| compound | space group | case | theory | remark | result | expt. |
|---|---|---|---|---|---|---|
| Cs₃K₂AuP₂ (cesium potassium gold phosphide) | R3̄m, #166 | - | r²SCAN | doubtful | orientationally averaged effective hole mass (harmonic average) 1.097 m_e | - |
| AsO2 | C2/m | - | optPBE-vdW | doubtful | orientationally averaged effective hole mass (harmonic average) 0.965 m_e | - |
| C₄H₅N₃O₅ | P1̄, #2 | at 3 GPa | HSE06+D3(BJ) | doubtful | orientationally averaged effective hole mass (harmonic average) 2.634 m_e | - |
| WMo₂Se₆ (tungsten molybdenum selenide) | P6̄m2, #187 | +3% biaxial strain in the (0001) plane, other dimensions held | r²SCAN | - | orientationally averaged effective hole mass (harmonic average) 0.945 m_e | - |
| C₄H₅IN₂O | P1̄, #2 | at 8 GPa | rVV10 | - | orientationally averaged effective hole mass (harmonic average) 2.592 m_e | - |
| CdCsO₆P₃ | R3, #146 | - | LDA | - | orientationally averaged effective hole mass (harmonic average) 1.077 m_e | - |
| intermetallic ZrOs₂Sn | Fm3̄m, #225 | - | LDA | doubtful: the gap is so narrow that the bands may be inverted | orientationally averaged effective hole mass (harmonic average) 0.124 m_e | - |
| Mg₄CdZnS₆ (magnesium cadmium zinc sulfide) | P2/m, #10 | at 2 GPa | optB88-vdW | - | orientationally averaged effective hole mass (harmonic average) 0.802 m_e | - |
| brookite (O₂Ti) | - | +6.75% shear strain between [010] and [001] | GGA-PBEsol | - | orientationally averaged effective hole mass (harmonic average) 1.634 m_e; strain energy 12.97 meV atom⁻¹; shear stress 5.676 GPa | unstrained O2Ti (anatase, I41/amd): hole mass 0.8 m_e (298 K) |
| C10H14N4NiO10 | P-1 | at 6 GPa | HSEsol | doubtful | orientationally averaged effective hole mass (harmonic average) 4.254 m_e | - |
| C₁₆H₁₀ZnN₄S₄ | C2, #5 | - | rVV10 | - | orientationally averaged effective hole mass (harmonic average) 4.163 m_e | - |
| CaCd₃Se₂Te₂ | P3m1, #156 | - | MS0 | - | orientationally averaged effective hole mass (harmonic average) 0.324 m_e | - |